Computed values

crystal & symmetry & method & remark & formation energy [eV per atom] \\
\hline
Ni₂MnCo₃Fe₂ & Pmmm & r2SCAN meta-GGA & doubtful: it includes the strain energy of another functional's geometry & -0.1 \\